Calculated properties

r²SCAN+rVV10 with HSE06 band edges gives scheelite-type CaZnF4(112) on an orthorhombic YF3(101) substrate an Ev(CaZnF4) - Ev(YF3) of 1.02 eV and an Ec(CaZnF4) - Ec(YF3) of -1.47 eV.
r²SCAN+rVV10 gives the ML WS2/Pt(111) interface a rigid work of separation of 0.923 J/m^2, a height of the monolayer above the substrate surface of 2.47 angstrom, a WF of the contact of 5.854 eV and a VL shift on addition of the two-dimensional layer of -0.961 eV.
HSE06 gives Fe substituting for Ga or In at the In0.5Ga0.5As/InP(001) interface (1.43×10¹⁴/cm²) an interfacial segregation energy relative to bulk InP of -0.03 eV, an interfacial segregation energy relative to bulk In0.5Ga0.5As of -0.07 eV, a dopant energy in bulk In0.5Ga0.5As relative to bulk InP of 0.03 eV and a change in band lineup (In0.5Ga0.5As minus InP) of -0.01 eV.
r²SCAN+rVV10 predicts that rhombohedral AgInO2(01-12) deposited on rock-salt MgO(100) has a W_sep of 0.92 J/m^2, a minimum atom–atom distance between film and substrate of 2.15 angstrom and an interface dipole (ID) of 0.83 eV.